NbTaP2 in #44, +0.5% biaxial strain in the (010) plane by PET-OMat-S (machine-learned potential) (remark: without LO-TO splitting) → highest zone-center phonon 380 cm⁻¹
B4Ge in #166 by PET-OMat-S (machine-learned potential) (remark: without LO-TO splitting) → highest zone-center phonon 884 cm⁻¹